Calculated properties

gaseous Si(OMe)3(acac), name: (acetylacetonato)trimethoxysilane / binary-encounter-Bethe (BEB) theory on Hartree-Fock orbitals with an ωB97M-V threshold (remark: not checked against measurements) / total electron-impact ionization cross section at 70 eV: 28.1 Å² / total electron-impact ionization cross section at 100 eV: 28.3 Å² / total electron-impact ionization cross section at 200 eV: 23.4 Å² / total electron-impact ionization cross section at 500 eV: 14.2 Å² / total electron-impact ionization cross section at 1000 eV: 8.72 Å²
gaseous Sn(O)Me2, name: dimethyloxotin / binary-encounter-Bethe (BEB) theory on G0W0 levels//ωB97X-D3(BJ) (remark: not checked against measurements) / total electron-impact ionization cross section at 70 eV: 12.5 Å² / total electron-impact ionization cross section at 100 eV: 12.1 Å² / total electron-impact ionization cross section at 200 eV: 9.45 Å² / total electron-impact ionization cross section at 500 eV: 5.49 Å² / total electron-impact ionization cross section at 1000 eV: 3.31 Å²
gaseous InCl(OH2), name: aquachloroindium / binary-encounter-Bethe (BEB) theory on G0W0 levels//ωB97X-D3(BJ) (remark: not checked against measurements) / total electron-impact ionization cross section at 70 eV: 10.8 Å² / total electron-impact ionization cross section at 100 eV: 10.5 Å² / total electron-impact ionization cross section at 200 eV: 8.53 Å² / total electron-impact ionization cross section at 500 eV: 5.17 Å² / total electron-impact ionization cross section at 1000 eV: 3.19 Å²